Simulation summary

Within r2SCAN, Sc2MnZnC [P4/mmm, no. 123] is found to have a magnetic moment of 0.00 Bohr magnetons per atom. Within r2SCAN+rVV10, NaLuCl4 [Pbcn, no. 60] is found to have an E(VB) − E(VB−1) of 0.00 eV.